Calculated properties

When $\mathrm{Zn_{Pd}}$ in YPt$_{5}$Pd$_{2}$ (Pbam) (1 out of 8) is calculated with r²SCAN-L, the density of states N(E) averaged over approximately E$_{F}$ ± 0.4 eV is 0.914 states/eV per atom.
We ran WC on $\mathrm{La_{Mo}}$ (site 1 of 2) in δ3-MoN (1 out of 16) and found that its density of states N(E) averaged over approximately E$_{F}$ ± 0.4 eV is 0.440 states/eV per atom.
We ran LDA on $\mathrm{As_{Si}}$ (next to 2 Nb, 4 Pd and 3 Ti) in TiNbPd$_{2}$Si$_{2}$ (Pmn2$_{1}$) (25% As-doped) (remark: doubtful: the average over energy may be far from the value at the Fermi level itself, and can even change the other way) and found that its density of states N(E) averaged over approximately E$_{F}$ ± 0.4 eV is 0.623 states/eV per atom.
When $\mathrm{V_{Sr}}$ (q = 0) (site 1 of 7) in ordered Ba$_{0.0625}$Sr$_{0.9375}$ (P4/mmm) (supercell of 32 atoms) is calculated with PBEsol, the density of states N(E) averaged over approximately E$_{F}$ ± 0.4 eV is 1.408 states/eV per atom.
We ran PBEsol on a neutral La vacancy (next to 9 Te) in La4BiTe7 (P-4m2) (24-atom cell) and found that its density of states N(E) averaged over approximately E$_{F}$ ± 0.4 eV is 0.391 states/eV per atom.
When Sr2Ni2SbAsN (P1) is calculated with HISS, the density of states N(E) averaged over approximately E$_{F}$ ± 0.4 eV is 0.383 states/eV per atom.
When $\mathrm{Pt_{Ni}}$ in Co$_{2}$Ni$_{2}$Cu$_{3}$ (R$\bar{3}$m) (12.5% Pt-doped) is calculated with PBEsol, the density of states N(E) averaged over approximately E$_{F}$ ± 0.4 eV is 0.915 states/eV per atom, the spin polarization ratio near the Fermi energy is -56.33 %, the net μ$_{spin}$ per cell is 17.38 μB and the maximum spin magnetic moment on a single atom is 1.714 μB.
We ran HISS on $\mathrm{As_{P}}$ (q = 0) in ordered HfSb$_{0.5}$As$_{0.25}$P$_{0.25}$ (P$\bar{3}$m1) (supercell of 32 atoms) and found that its density of states N(E) averaged over approximately E$_{F}$ ± 0.4 eV is 0.192 states/eV per atom.